Computed values

DFT-r2SCAN predicts that NiSn4 (I4/mmm) (-1.2% biaxial strain in the (001) plane) has a strain normal to the (001) plane of 0.504 %.
DFT-r2SCAN predicts that Mg5SeTe4 (I-4m2, no. 119) (-1% equibiaxial strain in (001)) has a strain normal to the (001) plane of 1.360 %.
DFT-r2SCAN predicts that SnSi7 (P-4m2) (+1.2% biaxial strain in the (001) plane) has a strain normal to the (001) plane of -0.915 %.
DFT-r2SCAN predicts that Zn2Cu (P4/nmm, no. 129) (-2.4% equibiaxial strain in (001)) has a strain normal to the (001) plane of 5.019 %.
DFT-r2SCAN predicts that NbPd4 (I4/m, no. 87) (-0.5% equibiaxial strain in (001)) has a strain normal to the (001) plane of 0.673 %.
DFT-r2SCAN gives SrCu2SiS4 (I-42m, no. 121) (+2.4% equibiaxial strain in (001)) a strain normal to the (001) plane of -3.978 %.
DFT-r2SCAN gives LaPtSi (I41md) (-1% biaxial strain in the (001) plane) a strain normal to the (001) plane of 0.954 %.
DFT-r2SCAN predicts that SrRhGa (P4/nmm, no. 129) (+0.75% equibiaxial strain in (001)) has a strain normal to the (001) plane of -0.844 %.
DFT-PBEsol gives GdIr2Si2 (I4/mmm) (-1% biaxial strain in the (001) plane) a strain normal to the (001) plane of 0.690 %.
DFT-r2SCAN predicts that VAu4 (I4/mmm, no. 139) (-1.5% equibiaxial strain in (001)) has a strain normal to the (001) plane of 2.490 %.
DFT-r2SCAN predicts that YSc2InN4 (P4/mmm, no. 123) (-1% equibiaxial strain in (001)) has a strain normal to the (001) plane of 0.660 %.
DFT-r2SCAN gives LaPbO2Br (I4mm) (+1% biaxial strain in the (001) plane) a strain normal to the (001) plane of -1.279 %.
DFT-r2SCAN gives beta-HfMo2O8 (C2/c) (+1% biaxial strain in the (001) plane) a strain normal to the (001) plane of -0.724 %.
DFT-r2SCAN predicts that CaPtAs2O8 (C2/m, no. 12) (+1% equibiaxial strain in (001)) has a strain normal to the (001) plane of -0.963 %.
DFT-r2SCAN gives MgZnO2 (P-4m2) (-1.5% biaxial strain in the (001) plane) a strain normal to the (001) plane of 2.120 %.
DFT-r2SCAN predicts that MgLa2SiO6 (I4/m, no. 87) (+1.2% equibiaxial strain in (001)) has a strain normal to the (001) plane of -0.811 %.
DFT-r2SCAN predicts that AlB2N3 (I-4m2, no. 119) (+1% equibiaxial strain in (001)) has a strain normal to the (001) plane of -0.557 %.
DFT-r2SCAN predicts that PbO (Imm2, no. 44) (+1.6% equibiaxial strain in (001)) has a strain normal to the (001) plane of -2.374 %.
DFT-r2SCAN gives La2O2Se (I4/mmm, no. 139) (-1% equibiaxial strain in (001)) a strain normal to the (001) plane of 0.565 %.
DFT-r2SCAN predicts that CsTlCu2Br3Cl (P1, no. 1) (+2.4% equibiaxial strain in (001)) has a strain normal to the (001) plane of -2.852 %.
DFT-r2SCAN predicts that TeO2 (Fdd2, no. 43) (+3% equibiaxial strain in (001)) has a strain normal to the (001) plane of -2.642 %.
DFT-r2SCAN predicts that Mg3BN3 (P4/mmm, no. 123) (+3% equibiaxial strain in (001)) has a strain normal to the (001) plane of -1.055 %.
DFT-r2SCAN gives Nb8Ag (I4/mmm) (+1% biaxial strain in the (001) plane) a strain normal to the (001) plane of -1.081 %.
DFT-r2SCAN gives SiSe2 (I-42d, no. 122) (+3.6% equibiaxial strain in (001)) a strain normal to the (001) plane of -3.650 %.